With harmonic transition-state theory on rev-vdW-DF2, we obtain for the reaction HCOOH* → HCOO* + H* on Rh(211) precovered with 1.7 hfac per nm² (1.78 nm² cell, hfac: hexafluoroacetylacetonate) (remark: this method missed its lab check on clean surfaces' barriers; the layer has a lower arrangement that the search missed; the search may have missed a lower arrangement of the layer; any barrier to entering the layer is left out) a log10 of the reaction probability per collision from the gas (300 °C, if the layer doesn't block it) of 0.0.
With harmonic transition-state theory on optB88-vdW//rev-vdW-DF2, we obtain for the reaction Ru(dmpd)2* → Ru(CH3C(CH2)CHC(CH2)CH2)(dmpd)* + H* on Ru(10-15) precovered with 11.8 H per nm² (1.69 nm² cell, dmpd: 2,4-dimethylpentadienyl) (remark: the same calculation in rev-vdW-DF2 missed its lab check on clean surfaces' barriers; may be too fast, as any rise to the separated fragments isn't counted) a log10 of the reaction probability per collision from the gas (300 °C, if the layer doesn't block it) of 0.0.
Calculations on CH₃CH₂I* → CH₃CHI* + H* on Ir(111) already carrying 11.6 × 10¹⁴ F adatoms/cm² (simulation cell of 1.03 nm² in the surface plane) with harmonic transition-state theory on r2SCAN+rVV10//rev-vdW-DF2 (remark: the same calculation in rev-vdW-DF2 missed its lab check on clean surfaces' barriers; any barrier to entering the layer is left out) yield a log10 of the reaction probability per collision from the gas (300 °C, if the layer doesn't block it) of 0.0.
Calculations on the reaction Mo(CH2CHCH2)Cp(CO)2* → Mo(CH2CHCH2)Cp(CO)* + CO* on Mo(321) precovered with 10.8 O per nm² (simulation cell of 1.67 nm² in the surface plane) with harmonic transition-state theory on r2SCAN+rVV10//rev-vdW-DF2 (remark: the same calculation in rev-vdW-DF2 missed its lab check on clean surfaces' barriers; the barrier may be far too high, as the path may not begin at the reactant's lowest pose; the saddle has no imaginary mode on a rigid slab; may be too fast, as any rise to the separated fragments isn't counted) yield a log10 of the reaction probability per collision from the gas (300 °C, if the layer doesn't block it) of -8.4.